DFT results

We ran r2SCAN+rVV10 on tetragonal AlZn$_2$Te$_4$ (P$\bar{4}$2m) and found that its density of states at the Fermi energy is 0.73 per eV per atom.
We ran r²SCAN on orthorhombic AlMg$_{14}$Sb (Amm2) and found that its density of states at the Fermi energy is 0.33 per eV per atom.